[DD-PBE0 on HSE06 geometries] beta-Si3N4, Va_N-P_Si pair, charge -1, spin 1/2, on the N site with 3 Si at a mean 1.74 Å, about C1 symmetry, nucleus: P with 3 N at 1.74 to 1.78 Å, part of the defect and with the most spin (remark: this charge is never the stable one): Voronoi spin population of the atom = 0.223 electrons
[detailed balance with unit sticking on r2SCAN+rVV10//rev-vdW-DF2] BCl3 on the (0001) surface of cobalt (remark: the same calculation in rev-vdW-DF2 missed its lab check on binding energies): log10 of the rate constant for desorption in s⁻¹ at 200 °C = 0.6, log10 of the rate constant for desorption in s⁻¹ at 300 °C = 3.2, log10 of the rate constant for desorption in s⁻¹ at 400 °C = 5.1
[DFT (r2SCAN)] α-quartz SiO2 [#154], Va_O-Va_O pair, charge 0 (remark: the vacancy's electrons may be shared out unevenly): q_Bader(O) for one atom 5.2 Å from the defect center = -1.62 e
[optB88-vdW//rev-vdW-DF2] reaction Cu(acac)2* → Cu(CH3C(O)CHC(CH2)O)(acac)* + H* on Al-terminated θ-CuAl2(001) precovered with 21.9 Cu per nm², 1.83 nm² cell, acac: acetylacetonate (remark: the same calculation in rev-vdW-DF2 missed its lab check on clean surfaces' barriers; the surface itself rearranges; the layer rearranges into a lower form than its reference; an adsorbed state may be short-lived; it may split as it lands; counts from the reactant's rearranged layer; the top may be too high, as its layer is in a higher form than the reactant's; the layer is metastable): energy barrier for the surface reaction from the adsorbed initial state = 0.98 eV
[rev-vdW-DF2 on r2SCAN+rVV10 geometries] single Y adatom on free-standing monolayer h-BN containing a B monovacancy with its 3 edge atoms substituted by O (remark: not checked against measurements): energy barrier for passing through the monolayer from the landing site = 2.14 eV
[LAK on r2SCAN geometries] low-density non-crystalline InGaZnO4 (mass density 5.53 g/cm³), O atom (bonded to 1 In, 1 Ga and 1 Zn; 3.18 Å from the defect) at an O vacancy holding two H (charge 0; as two H on metals; the missing O was bonded to 3 In and 1 Ga; nearest metals Ga at 1.9 Å, In at 2.3 Å, In at 2.4 Å, In at 2.8 Å and In at 3.6 Å) (remark: such values missed their lab check; a learned potential made the glass; includes a lasting rearrangement of the glass): ¹⁷O quadrupolar coupling constant C_Q = 3.74 MHz
[HSE06 + Boltzmann transport with a constant relaxation time] NbS [P-6m2], r2SCAN structure (remark: the same calculation in r2SCAN missed its lab check on Hall coefficients for a constant mean free path): 295 K ordinary Hall coeff. (low field, B along a, − for electrons, + for holes) = -0.834 ×10⁻¹⁰ m³/C, 295 K low-field ordinary Hall coefficient (B along c, electrons negative, holes positive) = -1.94 ×10⁻¹⁰ m³/C, orientationally averaged weak-field ordinary Hall coefficient at 295 K = -1.20 ×10⁻¹⁰ m³/C
[DFT (r2SCAN)] oxygen vacancy in amorphous mixed In–Ga oxide, metal ratio In:Ga = 1:1, mean over samples, Fermi level at the conduction band minimum, against ½O2 (remark: a learned potential made the glass; not checked against measurements): E_form,min + E_mig (long-range), charge +2 = 3.16 eV
[DFT (r2SCAN)] amorphous In-Ga oxide (In:Ga = 1:5), Ga atom (bonded to 4 O; to 5 O without the defect; 2.48 Å from the defect) at an O vacancy (charge +2; the missing O was bonded to 4 Ga; nearest metals Ga at 2.2 Å, Ga at 2.2 Å, Ga at 2.5 Å, Ga at 2.7 Å and Ga at 3.5 Å) (remark: not checked against measurements; a learned potential made the glass; without the cell's charged background, about 0.2 eV higher per unit of positive charge; with the core hole its sign may differ): ΔEB(Ga 1s, initial state) with respect to the pristine-film Ga average = 0.07 eV, defect-induced initial-state shift in the Ga 1s binding energy of the same atom = 0.31 eV
[rev-vdW-DF2] the reaction CH3CH2CH2CH2* → CH3CH2CHCH2* + H* on Rh(211): TS C···H distance (bond cleavage) = 1.41 Å, abs(ν_imag) at the TS, rigid slab = 595 cm-1, net Bader charge of the adsorbate at the transition state = -0.07 e, ΔZPE‡ (forward) = -0.11 eV
[hybrid DFT (HSE06)] monoclinic HfO2 [#14], Li_i-N_O pair, in its lowest form at each charge (remark: the pair may not be bound; the supercell may bias an open shell's anisotropy; it may have changed its form; not checked against measurements): strain-induced shift in formation energy under +2% in-plane biaxial strain on (001), q = +3, EF = E_VBM = -300 meV
[CCSD(T)//ωB97X-D3(BJ)] the gas-phase dissociative electron attachment e⁻ + GeF(NH2)2 → GeF(NH2) + NH2⁻ (remark: not checked against measurements): thermodynamic energy threshold E_thr at 0 K = 0.64 eV